| Formula | Symmetry | System | Functional | Remark | Result |
|---|---|---|---|---|---|
| a shorted capacitor of tetragonal (P4mm) BaTiO3 (001) between SrO-ended SrVO3(001) electrodes | - | 17 cation planes thick, ending in TiO2, cubic perovskite SrVO3 strained to fit the film, abrupt single-domain model, at the interface that the polarization points away from | r2SCAN+rVV10 | not checked against measurements | areal density of contacts from the film's Ti to the electrode's Sr 25.4 per nm²; shortest length of contacts from the film's Ti to the electrode's Sr 3.42 Å; mean length of contacts from the film's Ti to the electrode's Sr 3.42 Å; areal density of contacts from the film's Ba to the electrode's Sr 6.4 per nm²; shortest length of contacts from the film's Ba to the electrode's Sr 3.92 Å; mean length of contacts from the film's Ba to the electrode's Sr 3.92 Å |
| gaseous SiMeI | - | name: iodo(methyl)silicon | ωB97M-V//ωB97X-D3(BJ) | - | I 5p share of the orbital emptied by vertical ionization 31 %; Si 3p share of the orbital emptied by vertical ionization 31 %; Si 3s share of the orbital emptied by vertical ionization 21 %; C 2p share of the orbital emptied by vertical ionization 10 %; root-mean-square radius of the orbital emptied by vertical ionization 2.0 Å |
| MoGe₂ | Pnma, no. 62 | crystal structure from r2SCAN, cell edges b, a, c in order of increasing length | r2SCAN+SOC + Boltzmann transport with a constant relaxation time | the same calculation in r2SCAN missed its lab check on Hall coefficients for a constant mean free path; a component's sign depends on the scattering that is assumed | ordinary weak-field Hall coefficient at 295 K (negative if electron-like) (field along a) 5.20 ×10⁻¹⁰ m³/C; ordinary weak-field Hall coefficient at 295 K (negative if electron-like) (field along b) -77.7 ×10⁻¹⁰ m³/C; ordinary weak-field Hall coefficient at 295 K (negative if electron-like) (field along c) -59.6 ×10⁻¹⁰ m³/C; ordinary weak-field Hall coefficient at 295 K (negative if electron-like) (averaged over directions) -44.0 ×10⁻¹⁰ m³/C |
| loss of hydrogen from SiH₂N(C(CH₃)(NCH₃))(CH₃)* to form SiHN(C(CH₃)(NCH₃))(CH₃)* and H* on the Si-terminated (111) facet of NiSi₂ | - | - | optB88-vdW//rev-vdW-DF2 | not checked against measurements | reaction energy (each species adsorbed separately) 0.01 eV |
| gaseous BMeBr | - | name: bromo(methyl)boron | r2SCAN-D4//ωB97X-D3(BJ) | - | adiabatic ionization energy 6.73 eV |
| gas-phase dissociative ionization e⁻ + AlCl2(OPh) → AlCl(OPh)⁺ + Cl + 2 e⁻ | - | - | r2SCAN-D4//ωB97X-D3(BJ) | not checked against measurements | thermochemical threshold energy at 0 K 12.49 eV |
| polar orthorhombic (Pca21) Hf0.5Zr0.5O2 with Al on 12.5% of the cation sites, Ge on 6.25% of the cation sites and compensating vacancies on 3.12% of the O sites | - | stress-free, one quasi-random Hf13Zr13Al4Ge2O62 cell, single domain, axis 1 the long one and 3 along the polarization as counted from fluorite | DFT (PBEsol) | not checked against measurements; the polar phase is strongly distorted | elastic constant C11 239 GPa; elastic constant C22 310 GPa; elastic constant C33 297 GPa; elastic constant C23 115 GPa; elastic constant C13 67 GPa; elastic constant C12 98 GPa |
| isolated neutral Zr–Sb diatomic system | - | lowest potential curve found, separated-atom asymptote set to zero | scalar-relativistic ωB97M-V | not checked against measurements | interaction energy (0.8 Å apart) 601.7 eV; interaction energy (0.9 Å apart) 374.8 eV; interaction energy (1 Å apart) 243.9 eV; interaction energy (1.1 Å apart) 163.4 eV; interaction energy (1.2 Å apart) 110.9 eV; interaction energy (1.3 Å apart) 75.30 eV |
| H-terminated Si(001)-(2×1) | - | band of the Si-B stretch of BH2 bonded to two Si (mixed with the motion of the slab's own bonds; the lower in wavenumber of 2 such; one mode per cell) at the reacting site after the step BH3(g) + H* → BH2* + H2(g) (at a surface Si atom), computational cell 2.4 nm² in area | DFT (PBEsol) | not checked against measurements; the product may have lower forms | infrared intensity (per cell, field normal to the surface) 1.3 km/mol |
| nitrided SiO2 on Si0.75Ge0.25(110) strained to Si | - | Si atom (bonded to 1 N at 1.81 Å, 2 Si at 2.32 to 2.44 Å and 1 Ge at 2.55 Å; 0.5 Å into the Si0.75Ge0.25 from the interface) in a stack | HSE06 ΔSCF | atoms' shifts narrowly missed their lab check; one small model of the interface; the frozen core made Si's shifts 12% too large in test molecules | core-level Si 2p binding-energy shift (relative to the mean line inside the Si0.75Ge0.25) 1.05 eV |
| a-InGaZnO₄ at a low density of 4.75 g/cm³ | - | O atom (bonded to 1 In, 1 Ga and 1 Zn; 3.91 Å from the defect) at interstitial H (charge +1; as a hydroxyl; nearest metals Zn at 2.4 Å, Ga at 2.5 Å, Zn at 2.7 Å, Zn at 3.3 Å and Zn at 3.3 Å) | LAK on r2SCAN geometries | such values missed their lab check; a learned potential made the glass; includes a lasting rearrangement of the glass | quadrupole coupling C_Q of ¹⁷O 5.68 MHz |
| hydroxylated monoclinic HfO2(-111), with 2.3 terminal OH and 2.3 bridging OH per nm² | - | surface O atom (bonded to Hf, and to Hf of the adsorbate; level with the adsorbate-free surface's top heavy atom) beside the adsorbed product of the step (O)2Hf(NEtMe)2* + H2O → (O)2Hf(NEtMe)(OH)* + HNEtMe (earlier: Hf(NEtMe)4 binds at O-H and loses NEtMe as HNEtMe, then the grafted group loses NEtMe as HNEtMe to another O-H), coverage 0.76 per nm² | HSE06 ΔSCF on r2SCAN+rVV10 geometries | its lab check passed, but had no case like this; the product may have lower forms | core-level O 1s binding energy (from the vacuum level of the adsorbate-free surface, calibrated to one measured line) 534.56 eV; core-level O 1s binding-energy shift (relative to the substrate's own line) -0.63 eV |